Computed values

Formula	Symmetry	Case	Method	Remark	Result
Al3Nb	I4/mmm	Ru on Nb's site, D022 structure	PBEsol + defect scattering theory	not checked against measurements; only the initial slope, as a whole at.% may add far less	Δρ0,avg/c in the dilute limit 115 μΩ cm per at.%
Ta	Im-3m	In_Ta	RPBE + defect scattering theory	-	dilute-limit defect resistivity per at.% 6.28 μΩ cm per at.%